Simulation summary

a-SiO2 (4.1 OH/nm²), etch step (*O)Si(OH)3 + H2O(g) → *OH + Si(OH)4(g) (H2O breaking the last Si-O back bond, with a neighbouring group of the surface as the proton's relay; once the site has reacted with 2 H2O), reacting Si initially has O nearest neighbors at 1.62, 1.63, 1.63 and 1.63 Å and loses its bond to the one at 1.63 Å, 1.45 nm² cell / transition-state theory on rev-vdW-DF2//r2SCAN+rVV10 (remark: r2SCAN+rVV10 missed its lab check on barriers; one patch of a glass that a learned potential made; one site of one small amorphous model; the surface is metastable, as it has a lower form) / decadic logarithm of the barrier-crossing frequency per vacant site in s⁻¹ from the gas at 1 Torr and 25 °C: -13.3 / decadic logarithm of the barrier-crossing frequency per vacant site in s⁻¹ from the gas at 1 Torr and 250 °C: -7.4 / decadic logarithm of the barrier-crossing frequency per vacant site in s⁻¹ from the gas at 1 Torr and 600 °C: -4.3 / common logarithm of the rate coefficient in s⁻¹ for crossing the barrier from the adsorbed state at 25 °C: -13.3 / common logarithm of the rate coefficient in s⁻¹ for crossing the barrier from the adsorbed state at 250 °C: -2.9 / common logarithm of the rate coefficient in s⁻¹ for crossing the barrier from the adsorbed state at 600 °C: 2.5